Task: estimate the r2SCAN+rVV10 result for the (101) surface of Ca4BiSbO (I4mm) (a half-occupied layer of CaO termination above Ca).
Answer: average surface energy of the two slab faces 0.93 J/m² and mean tensile surface stress τ (in-plane average) -0.1 N/m

Task: estimate the DFT (r2SCAN) result for the (10-11) surface of intermetallic NiAuIn2 (P-3m1) (In termination above Au and, on the other side, Ni termination above In).
Answer: average surface energy of the two slab faces 1.07 J/m² and mean tensile surface stress τ (in-plane average) 0.4 N/m